Simulation summary

harmonic transition-state theory on optB88-vdW//rev-vdW-DF2 run on reaction Co(tmeda)Cl2* → Co(CH3N(CH2)CH2CH2N(CH3)CH3)Cl2* + H* on Si-terminated CoSi2(111) precovered with 6.1 Co per nm², 1.49 nm² cell, tmeda: tetramethylethylenediamine (remark: the same calculation in rev-vdW-DF2 missed its lab check on clean surfaces' barriers; the barrier may be too high, as the path starts above the reactants' lowest state; may be too fast, as any rise to the separated fragments isn't counted) finished: log10 of the fraction of gas-phase collisions with the surface that lead to reaction at 300 °C = 0.0
DFT-r2SCAN run on beta-gallia (space group #12), Be–S complex (Be_{Ga}–S_{O}), charge +1, at a 4-fold site of Ga and a 3-fold site of O, C1 symmetry, atom: the defect's S, with 1 O, 1 Be and 2 Ga as neighbours finished: on-site IFC along the stiffest principal axis (rest of the lattice fixed) = 22.5 eV/Å², on-site force constant along the intermediate principal axis (all other atoms fixed) = 16.6 eV/Å², lowest eigenvalue of the single-atom Hessian (all other atoms frozen) = 10.5 eV/Å²
HSE06-D3//r²SCAN+rVV10 run on Ru(EtCp)2 adsorbed on fluorinated bixbyite In2O3(111), with 3.4 bridging F per nm², coverage 0.56 per nm², intact (remark: not checked against measurements) finished: electronic adsorption energy ΔE_ads, exothermic negative = -1.43 eV
r²SCAN+rVV10//rev-vdW-DF2 run on loss of one H atom from adsorbed CH3N to the Pt(111) surface, leaving CH2N* and H* (remark: not checked against measurements) finished: Δ_rE for separately adsorbed species = 0.05 eV
PBEsol on rescaled r²SCAN geometries run on aluminum (space group #225), Mo_Al-H_i pair, 108-site cell, d_pair = 1.77 Å, 3 host neighbors in common, CN(H–Al) = 3 (remark: not checked against measurements) finished: pair binding energy (positive when binding is favorable) = 0.094 eV
rev-vdW-DF2//r²SCAN+rVV10 run on amorphous InGaZnO4 with 6.9 OH per nm², reaction O-H* + Ta(NMe2)5 → O-Ta(NMe2)4* + HNMe2 (first ligand exchange), 1.16 nm² cell (remark: not checked against measurements; one patch of a glass that a learned potential made) finished: E_ads of the unreacted molecule (negative = bound) = -1.54 eV
DFT-r2SCAN run on amorphous In-Ga-Zn oxide (In:Ga:Zn = 5:1:6), In atom (bonded to 4 O; to 5 O without the defect; 2.48 Å from the defect) at an O vacancy holding two H (charge 0; as one H on metal and a hydroxyl; the missing O was bonded to 2 In and 1 Ga; nearest metals Ga at 1.9 Å, In at 2.3 Å, In at 2.5 Å, Zn at 3.2 Å and Zn at 3.8 Å) (remark: not checked against measurements; a learned potential made the glass; it may ionize in a larger cell; with the core hole its sign may differ) finished: ΔE_B(In 1s, initial state) with respect to the pristine-film In average = 0.84 eV, initial-state In 1s core-level binding energy shift relative to the same atom in the defect-free structure = 0.51 eV
RPBE on rescaled r²SCAN geometries run on Ti2AlN (space group #194), interstitial F (F_{i}) diffusion (remark: not checked against measurements) finished: activation energy for migration in the (001) plane neglecting zero-point energy = 1.05 eV, activation energy for migration in the (001) plane including r2SCAN zero-point energy = 1.04 eV
rev-vdW-DF2//r²SCAN+rVV10 run on H/Si(110) at a coverage of one H on every top-layer Si atom, etch step (*Si)(*SiH)2SiH + H2O(g) + H2O(g) → (*SiH)2SiH(OH) + *SiH + H2O(g) (H2O breaking the Si-Si back bond, with a second H2O as the proton's relay), periodic slab with a lateral area of 1.25 nm² (remark: r2SCAN+rVV10 missed its lab check on barriers; a higher saddle may lie on the way; a lower path may exist; the saddle covers only a later part of the step; the saddle covers only part of the step) finished: reverse barrier height measured from the adsorbed product state = 1.70 eV
ωB97M-V//ωB97X-D3(BJ) run on gas-phase protolysis Rh(hfac)(CO)2 + CH3CH(CH3)OH → Rh(CH3CH(CH3)O)(CO)2 + Hhfac, Hhfac: hexafluoroacetylacetone (enol), hfac: hexafluoroacetylacetonate (remark: this method missed its lab check on activation energies; the saddle lies below the separated products; a lower saddle may exist) finished: activation enthalpy ΔH‡ at 298 K for the singlet pathway from isolated reactants = 130.9 kJ/mol
HSE06 + one-dimensional multiphonon theory run on baddeleyite (zirconium oxide), Mn dopant on a Zr site (Mn_{Zr}), net magnetization 4 μB (q = -1), 5 μB (q = -2) (remark: such values missed their lab check badly, and real capture can be far faster) finished: direct multiphonon electron capture cross-section at room temperature, charge state -1 = 4e-19 cm², direct multiphonon electron capture cross-section at 150 K, charge state -1 = 5.6e-20 cm², direct multiphonon electron capture cross-section at 450 K, charge state -1 = 1.3e-18 cm², electron capture coefficient C_n at room temperature by direct multiphonon capture, initial charge state -1 = 2.7e-12 cm³/s, E_σ for electron capture near 300 K, initial charge state q = -1 = 0.08 eV
r²SCAN+rVV10 run on AlN(10-10) fully covered with Al–NH2 and N–H groups (one adsorbate per top-layer Al or N), band of the bend of NH bonded to three Al (mixed with the Mo-O stretch of O bonded to Mo; the lower in wavenumber of 2 such; one mode per cell) at the reacting site after the step N-H* + MoO2Cl2 → N-MoO2Cl* + HCl, lateral cell size 0.9 nm² (remark: not checked against measurements; the product may have lower forms) finished: surface-normal component of the infrared intensity per cell = 11 km/mol
transition-state theory on HSE06-D3(BJ)//r²SCAN+rVV10 with a ωB97M-V cluster correction run on H-covered Si0.5Ge0.5(100) surface (2×1, 1 H on each dimer atom), etch step H2O2(g) → H2O (near the surface, with no covalent bond to it) + O (on the site's neighbour Si and a further Si), with the surface's Si-Si parted (the first reaction of H2O2 near the Ge-Si back bond of (*Ge)(*Si)(*SiH)GeH), near the site: one Si that starts bonded to Si at 2.34, Si at 2.36, Si at 2.39 and Ge at 2.40 Å, 1.22 nm² cell (remark: r2SCAN+rVV10 missed its lab check on barriers; another bond may react more easily; one random arrangement of the alloy) finished: log base 10 of the number of barrier crossings per second per open site from the gas at 25 °C and 1 Torr = -16.2, log base 10 of the number of barrier crossings per second per open site from the gas at 250 °C and 1 Torr = -8.4, log base 10 of the number of barrier crossings per second per open site from the gas at 600 °C and 1 Torr = -3.9, log10(k/s⁻¹) for barrier crossing from the adsorbed state at 25 °C = -10.1, log10(k/s⁻¹) for barrier crossing from the adsorbed state at 250 °C = -0.7, log10(k/s⁻¹) for barrier crossing from the adsorbed state at 600 °C = 4.3
HSE06+D3(BJ) run on W on Hf's site near the interface of amorphous HfO2 on monolayer WS2, 2.2 Å into the amorphous HfO2 from interface 1, at a site bonded to 7 O (remark: one site in one model; the defect moves or rebonds away from this site; this method missed its lab check) finished: effective U for charge state -1 = 0.90 eV
r²SCAN ΔSCF run on a-InZnO (In:Zn = 5:1), O atom (neighbours In at 2.17 Å (which has 6 O), In at 2.17 Å (6 O), In at 2.24 Å (6 O), In at 2.30 Å (5 O); 2.86 Å from the defect) at an O vacancy with one H 2.1 Å away (charge -1; as H on metal; the missing O was bonded to 3 In; the metals nearest to the vacant site are In at 1.7 Å, In at 1.8 Å, In at 2.2 Å, In at 3.6 Å and In at 3.9 Å) (remark: not checked against measurements; a learned potential made the glass; the structure isn't a minimum in HSE06; metals trap two of the electrons, and in HSE06 such forms are almost never as stable as charge +1; without the cell's charged background, about 0.2 eV higher per unit of positive charge) finished: O 1s core-level binding energy shift relative to the O average in the defect-free film = -0.19 eV
optB86b-vdW on r²SCAN geometries run on NbN (space group P-6m2), Hf on Nb's site, rich limits set by the pure elements or spontaneous vacancies, ignoring other compounds (remark: not checked against measurements) finished: heat of solution of bulk hafnium at the Nb-rich limit = -0.39 eV, heat of solution of bulk hafnium at the N-rich limit = -3.06 eV
RPBE run on boron arsenide (space group #216), under [110] uniaxial compressive stress finished: true stress in compression at 0.8% strain = 2.33 GPa, true stress in compression at 2% strain = 6.09 GPa, true stress in compression at 4% strain = 12.9 GPa, true stress in compression at 6% strain = 20.6 GPa, true stress in compression at 8% strain = 29.2 GPa, true stress in compression at 10% strain = 38.7 GPa
r²SCAN ΔSCF on r²SCAN+rVV10 geometries run on hydroxylated ZnO(10-10) surface of wurtzite with 3.0 terminal OH, 3.0 bridging OH and 3.0 H2O molecules per nm², F atom (in F6Mo; bonded to Mo; one of 3 alike) of reacted MoF6 (turned into F6MoO (with O from the slab, on Zn)), coverage 0.75 × 10¹⁴ cm⁻² (remark: its lab check passed, but had no case like this; other products may be lower) finished: F 1s binding energy (referenced to the vacuum level of the adsorbate-free surface, calibrated to one measured line) = 689.22 eV
DFT-HSE06 run on O-vacancy defect near the interface between GeO2 and Ge(001), site in the amorphous GeO2 film, 4.8 Å off interface 1, CN = 2 (Ge) (remark: one site in one model) finished: M_tot (spin) for charge state -1 = 1 Bohr magnetons, d_min(Ge–Ge) across the vacancy, q = -1 = 2.79 Å, largest Hirshfeld atomic magnetic moment, on Ge, in charge state -1 = 0.33 Bohr magnetons
transition-state theory on RPBE with PBEsol's prefactor run on a single Au adatom on Rh(111) under 3% of biaxial tension (remark: not checked against measurements; only a scale, as the barrier is under 3 kT) finished: Γ_hop per path in the easiest direction at 250 °C = 9.2e+10 s⁻¹, Γ_hop per path in the easiest direction at 400 °C = 1.6e+11 s⁻¹
rev-vdW-DF2 run on Ni in place of one N atom 2.1 Å below the TiN(100) surface finished: perpendicular height of nickel measured from the outermost atoms of the clean surface = -1.95 Å, off-site relaxation distance of nickel = 0.20 Å, nearest Ni–Ti separation = 2.18 Å, net Bader charge of Ni = -1.18 e, largest shift in a host atom's position = 0.41 Å
PBEsol (partly with r²SCAN force constants) + T-matrix and Boltzmann transport run on zinc-blende ZnSe (space group #216), F dopant on a Se site (F_{Se}), q = +1, F relaxed off-site, no electron–phonon scattering (remark: the same calculation in r2SCAN missed its lab check on dopants that give free carriers; the defect's scattering is probably a little low; rough, as a distortion around the defect is nearly unstable) finished: κ_lat(300 K) at a defect concentration of 1×10¹⁷ cm⁻³ = 18.1 W/(m K), 300 K lattice thermal conductivity at a defect density of 1E18 cm-3 = 17.6 W/(m K), lattice thermal conductivity at room temperature for a defect concentration of 1 × 10¹⁹ cm⁻³ = 14.7 W/(m K), κ_ph (T = 300 K, N_def = 1 × 10²⁰ cm⁻³) = 8.34 W/(m K), phonon thermal conductivity at room temperature and a defect density of 1 × 10²¹ cm⁻³ = 3.29 W/(m K)
DD-PBE0 on HSE06 geometries run on rutile TiO2 (space group P42/mnm), Ru on Ti's site, charge 0, spin 1, about D2h symmetry, nucleus: Ru with 6 O at 1.94 to 2.00 Å, part of the defect and with the most spin finished: spin density integrated over the atom's Voronoi cell = 1.440 electrons
ωB97M-V//ωB97X-D3(BJ) run on reaction BCl2(NiPr2)⁺(g) → BCl(NiPr2)(g) + Cl⁺(g) (remark: not checked against measurements) finished: dissociation energy D_0 = 9.59 eV